tetragonal ZnMn2V (P4/mmm, No. 123) was studied in PBEsol+DMFT, where its calculated band-gap energy equals 0.00 eV.